Simulation summary

GaAs (space group F-43m) doped with 3.4×10²⁰ cm⁻³ Hf occupying 1.56% of the Ga sublattice, periodically doped with neutral impurities, r2SCAN cell parameters from before doping / DFT (r2SCAN) (remark: the same calculation in HSE06 missed its lab check; dopant states pin the Fermi level, so the carrier count is an estimate) / SOC-induced change in the optical effective mass (undoped host, rigid-band approximation, same electron concentration): 0.0 %
InSb (F-43m) with Si on 3.12% of the Sb sites (4.5×10²⁰ cm⁻³), periodic array of neutral dopants, at the undoped r2SCAN+rVV10 lattice / DFT (r2SCAN) (remark: the same calculation in HSE06 missed its lab check) / Δm*_opt/m*_opt due to SOC (undoped host, rigid bands, same p): 25 %
AlSb (space group F-43m) doped with 2.7×10²⁰ cm⁻³ Te occupying 1.56% of the Sb sublattice, neutral dopants in a periodic supercell, undoped r2SCAN+rVV10 lattice parameters / DFT (r2SCAN) (remark: the same calculation in HSE06 missed its lab check) / SOC-induced change in the optical effective mass (undoped host, rigid-band approximation, same electron concentration): 1 %